Calculated properties

Compound & System & Method & Remark & Surface-normal component of the infrared intensity per cell [km/mol] \\
\hline
Si(100)-(2×1), with one H on each dimer atom & band of the antisymmetric Si-O stretch of O bonded to C and Si (mixed with the skeletal bend at Si bonded to C, two O and Si; one mode per cell) at the reacting site after the step Si-H* + Si(nPr)(OMe)3 → Si-Si(nPr)(OMe)2* + MeOH, 1.2 nm² cell & r²SCAN+rVV10 & not checked against measurements; this method's intensities are noisy on Si and Ge, and weak ones by twofold or more; the product may have lower forms & 8.9 \\